Computed values

Within ωB97M-V//ωB97X-D3(BJ), gaseous CuCp(NCMe) (name: (acetonitrile)(cyclopentadienyl)copper) is found to have a N 2p character of the excess-electron orbital in the rearranged anion of 52 %, a C 2p character of the excess-electron orbital in the rearranged anion of 18 %, a Cu 4s character of the excess-electron orbital in the rearranged anion of 16 %, a C 2s character of the excess-electron orbital in the rearranged anion of 7 % and an RMS radius of the excess-electron orbital in the rearranged anion of 1.8 angstrom.